Computed values

1. C₂H₈N₄O₃ (P2₁/c), under 1.5 GPa pressure: rVV10 conduction-band effective mass 1.64 m0
2. Mg5ZnSe3Te3 (P3m1), +1.5% biaxial strain in the (11-20) plane: TPSSh calculated direct band gap 2.327 eV